Computed values

Within r²SCAN, ordered Mg0.25Cd0.75 in No. 166 is found to have a magnetization M of 0.00 Bohr magnetons per atom.
LiAlH4 in P21/c was studied in r²SCAN, where its ρ equals 1.24 g/cm³, its formation energy ΔEcp relative to the most competing phases equals -8 meV/atom and its cohesive energy per atom equals 2.65 eV per atom. Measurements on LiAlH4 (phase not stated) find a density of 0.917 g/cm³ (298 K, monoclinic).
FeOBr in No. 59 was studied in r²SCAN, where its magnetization M equals 0.00 Bohr magnetons per atom.
Within PBE force theorem, mean field, intermetallic Lu2Co17 in No. 166 (transition: Curie) is found to have a Curie temperature TC in the mean-field approximation (force theorem) of 1501 K.